Simulation summary

PS₂ (No. 5) | r²SCAN+rVV10 | E_form: -0.12 eV atom⁻¹
KBC₉N₃F₅ (No. 14) | r²SCAN shifted to the HSE06 gap | refractive index nb at 589 nm: 1.51 | RI (589 nm, ⊥ bc plane): 1.65 | index of refraction along c at a wavelength of 589 nm: 1.70
AgRuY₂ (No. 123) | r2SCAN meta-GGA | real part of the dielectric constant at a wavelength of 633 nm: -2.4 | imaginary part of the dielectric function at 633 nm: 15
NbTa₉O₂₅ (No. 82) | r2SCAN meta-GGA | r2SCAN Eg w/o SOC: 3.37 eV